Computed values

| Compound | Symmetry | System | Theory | Remark | Result |
|---|---|---|---|---|---|
| beta-Ga2O3 | C2/m, monoclinic | V_Ga, on Ga bonded to 4 O at 1.84 Å on average, magnetization 1 μB per cell at charge 0 and 2 μB per cell at charge -1, not the lowest-energy form at charge 0 | DD-r2SCAN | one charge is never the lowest (negative U); may be a broken-symmetry spin state; the carrier's state changes on the way, so the curve is extrapolated; from an extrapolated curve; such barriers missed their lab check, and real ones can be far lower | ΔEb for electron capture, q = 0 (classical, from potential energy curves along the configuration coordinate) 0.61 eV |
| SiF4* → SiF3* + F* on Ru/Si-terminated CsCl-type RuSi(110) with 3.1 Cl/nm² preadsorbed | - | in-plane cell area 0.97 nm² | rev-vdW-DF2 | not checked against measurements | ΔE_rxn (species adsorbed separately) -0.40 eV |
| HfZrO4 | Pc, monoclinic | Fe_Hf, polar orthorhombic phase, Hf and Zr in alternate (001) planes, charge +1, spin 5/2, about C1 symmetry, nucleus: O with 1 Fe at 2.16 Å, 1 Hf at 2.29 Å and 1 Zr at 2.33 Å, 2.16 Å from the atom with the most spin | DFT-HSE06 | a lower, rearranged state exists | smallest-magnitude principal value of the ¹⁷O hyperfine tensor 0.91 MHz; intermediate-magnitude principal value of the ¹⁷O hyperfine tensor 8.73 MHz; ¹⁷O A-tensor eigenvalue of largest magnitude -66.9 MHz; core-polarisation term of the isotropic ¹⁷O HFCC 23.9 MHz |
| Al2SiO5 glass | - | reaction Al-O + HCl → Al-Cl + H-O of one molecule with one Al-O bond, product of attack at the Al of one AlO6 unit, on a typical 1.91 Å bond whose leaving O was shared by 3 Al at 95° and 164° to it | r2SCAN+rVV10 | a learned potential made the glass; other bonds change too; the molecule falls apart with no barrier | separation between the Al under attack and the departing O 3.31 Å; distance between the attacked Al and the Cl of the molecule 2.35 Å; r(Cl_mol···H_transferred) 2.34 Å; separation between the departing oxygen and the hydrogen being transferred 0.97 Å |
| ZrSiO4 | I41/amd, tetragonal | H_i-Al_Si pair, charge +1, spin 1/2, about C1 symmetry, nucleus: O with 1 Si at 1.63 Å and 2 Zr at 2.12 to 2.33 Å, 2.85 Å from the atom with the most spin | r2SCAN on HSE06 geometries | - | Voronoi spin population of the atom 0.032 electrons |
| elementary step CH3(ads) → CH2(ads) + H(ads) on CoSi(100) terminated by both Co and Si, at CH3 precoverage of 6.8 nm⁻² | - | in-plane cell area 1.17 nm² | r2SCAN+rVV10//rev-vdW-DF2 | the same calculation in rev-vdW-DF2 missed its lab check on clean surfaces' barriers; the slab's lower magnetic state isn't used | change in apparent activation energy relative to the clean surface, both measured from the gas phase 0.81 eV |
| clean (100) surface of MgO | - | reaction Mg* + 2 Hdmae(g) → Mg vacancy holding 2 H + Mg(dmae)2(g) (dmae = 2-dimethylaminoethoxide) at a top Mg atom (originally bonded to 5 O), surface area of 1.41 nm² per cell | r2SCAN+rVV10 | this method missed its lab check on which materials etch | energy of the overall reaction per atom removed 1.31 eV |
| chlorinated α-Al2O3(0001), with 5.1 terminal Cl and 5.1 bridging OH per nm² | - | recoil ejection of AlCl from the surface, kick along the outward normal to the group fragment of 1 Al and 1 Cl as a whole, which has 3 Al-O bonds to the surface and whose Al lies 2.09 Å below the highest atom, 1.37 nm² cell at 0 K, one trajectory after a recoil of 20.64 eV | r2SCAN molecular dynamics | - | rise of the fragment of 1 Al and 1 Cl (at 6.78 fs) 0.53 Å; rise of the fragment of 1 Al and 1 Cl (at 13.74 fs) 1.04 Å; rise of the fragment of 1 Al and 1 Cl (at 21.14 fs) 1.51 Å; rise of the fragment of 1 Al and 1 Cl (at 30.76 fs) 2.03 Å; rise of the fragment of 1 Al and 1 Cl (at 41.26 fs) 2.52 Å; rise of the fragment of 1 Al and 1 Cl (at 53.26 fs) 3.04 Å |
| cubic GaSb | - | V_Ga, M_tot = 1 μ_B at q = -2, M_tot = 0 μ_B at q = -3 | r2SCAN + one-dimensional multiphonon theory with HSE06 coupling | depends on the cell's size; other routes probably dominate; such values missed their lab check badly, and real capture can be far faster | direct multiphonon electron capture cross-section at 300 K, charge state -2 1.2e-18 cm² |
| bare Nb(110) substrate | - | ordered monolayer of the carboxylic acid C5H10O2 (R-COOH → RCOO* + ½ H2, R = butyl), grafting density 5.21 molecules/nm², 2 per simulation cell | rev-vdW-DF2 | not checked against measurements | WF of the uncoated surface 4.69 eV |
| clean rutile TiO2(110) slab | - | ordered monolayer of the carboxylic acid C12H25NO2 (R-COOH → RCOO* + H*, R = 11-aminoundecyl, H* on a surface anion), grafting density 3.49 molecules/nm², 2 per simulation cell | rev-vdW-DF2 | sensitive to the slab's thickness; protons moved, so the layer isn't quite the equation's product | tail gauche bond count 0 per cell; average number of bonds anchoring the adsorbate to the surface 1.5 per molecule; average adsorbate–substrate bond length d(O–Ti) 2.12 Å |
| otherwise clean (110)-oriented AlAs surface | - | reaction C2H5* + H* → C2H6(g) (recombinative desorption) at two top atoms that face each other across a trough (Al-C2H5 and As-H), A = 1.36 nm² per surface cell | transition-state theory on RPBE//r2SCAN+rVV10 | r2SCAN+rVV10 missed its lab check on barriers | log₁₀ of the first-order rate constant for barrier crossing at 400 °C, in s⁻¹ 5.3; log₁₀ of the first-order rate constant for barrier crossing at 550 °C, in s⁻¹ 6.6; log₁₀ of the first-order rate constant for barrier crossing at 700 °C, in s⁻¹ 7.5 |